Calculations on the reaction BH3(g) → BH2* + H* (dissociative adsorption) at the two atoms of one dimer (bare Ge and bare Ge) on adsorbate-free Si₀.₇₅Ge₀.₂₅(001)-(2×1) with its in-plane lattice constrained to that of Si (−1.0%) (slab model with a 2.36 nm² lateral cell) with HSE06-D3(BJ)//r2SCAN+rVV10 (remark: r2SCAN+rVV10 missed its lab check on barriers; one random arrangement of the alloy) yield a forward reaction barrier from the adsorbed state of 0.13 eV, a ΔETS with reactants at infinite separation as reference of -1.36 eV and a reverse reaction barrier of 0.06 eV.
With RPBE//r2SCAN+rVV10, we obtain for the reaction SiH4(g) + H* → SiH3* + H2(g) (exchange with a surface group; the molecule's Si atom gives one of its own H atoms to the leaving group, and takes the surface's) at a surface Ge atom on (110) face of germanium capped with hydrogen atoms (slab model with a 1.36 nm² lateral cell) (remark: not checked against measurements; a lower path may exist) a forward reaction barrier from the adsorbed state of 2.26 eV, a ΔETS with reactants at infinite separation as reference of 2.33 eV, an Eb,rev referenced to the adsorbed products of 2.26 eV and a max(Ej − Ei) over all states i and later states j of the reaction path, including the desorbed state of 2.33 eV.
Calculations on the etch step (*N)2(*NH)Si(OH) + H2O(g) → (*N)(*NH)Si(OH)2 + *NH (H2O breaking the Si-N back bond (to *N)) on β-Si₃N₄(0001) with 6.0 × 10¹⁴ OH/cm² and 6.0 × 10¹⁴ NH/cm² (simulation box with 1.50 nm² in-plane area) with HSE06-D3(BJ)//r2SCAN+rVV10 (remark: r2SCAN+rVV10 missed its lab check on barriers; the surface is metastable, as it has a lower form) yield a ΔE‡ relative to the adsorbed reactants of 2.04 eV, a saddle-point energy relative to the separated-reactant asymptote of 1.46 eV and an activation energy of the reverse reaction of 0.85 eV.
With r2SCAN+rVV10, we obtain for the ligand transfer O* + TiF4 → O-TiF3* + F*, which hands F to a top Hf atom (originally bonded to 6 O) on unmodified (1̄11) face of monoclinic-phase HfO₂ (periodic surface cell, 1.31 nm² in area) (remark: not checked against measurements; a higher saddle may lie on the way; the barrier may be largely the molecule's release from another site) an intrinsic barrier from the adsorbed state of 0.35 eV, a saddle-point energy relative to the separated reactants of -2.76 eV, an Ea,rev of 0.12 eV and an overall barrier height, max(Ej − Ei) for state j after state i of 0.35 eV.